Formula  Symmetry  Theory  Elastic constant C$_{66}$ [GPa]
fcc iridium  -  DFT-r2SCAN  278
AlB2-type scandium diboride  -  DFT-r2SCAN  233
CsCl-type ammonium chloride  #215  DFT-r2SCAN  13.6